{"formula": "Ga2STe2", "sg": "Imm2, no. 44", "case": "+1.5% equibiaxial strain in (100), other strain components zero", "xc": "HSE", "theoretical min. direct gap [eV]": 2.364, "strain energy [meV atom⁻¹]": 2.260, "⟨σ_∥⟩ (tension positive) [GPa]": 0.921}